{"formula": "AlMe3 adsorbed on bare monoclinic HfO2(001)", "case": "coverage 0.95 per nm², intact", "xc": "r2SCAN+rVV10", "remark": "the surface is metastable, as it has a lower form; at best metastable, as a reacted form is lower in r2SCAN+rVV10", "shortest bond from adsorbate C to surface Hf [Å]": 2.43, "shortest bond from adsorbate Al to surface O [Å]": 1.80, "largest change in Al-C bond length on adsorption [Å]": 0.186}